First-principles data

DFT (LDA) predicts that the (010) surface of Zr3CN2 (space group Immm) (9.2 Å film) has a density of states within about 0.2 eV of the Fermi level of 0.237 states/eV per atom.